SrMgLaIn [P4mm] | PET-MAD-S 1.6 (machine-learned potential) | elastic modulus C44 26.16 GPa | Poisson's ratio from the Hill-averaged bulk and shear moduli 0.297 | polycrystalline longitudinal sound velocity 3.371 km/s | polycrystalline transverse sound velocity 1.810 km/s | θ_D from elastic constants 187.4 K